Computed values

formula; system; functional; remark; O 1s XPS binding energy referred to the vacuum level of the surface before adsorption and calibrated to a single measured peak [eV]; O 1s core-level shift with respect to the substrate line [eV]
a-SiO2 with CH3 bonded to surface Si at 4.1 groups/nm²; "O atom (in C4H8O; bonded to C, and to Si of the surface) of reacted butanal (turned into C5H11O (with CH3 from the slab, on Si)), adsorbed at a surface density of 0.69 × 10¹⁴ per cm²"; HSE06 ΔSCF on r2SCAN+rVV10 geometries; "its lab check passed, but had no case like this; one small patch, and a learned potential made the glass; other products may be lower"; 536.70; -0.58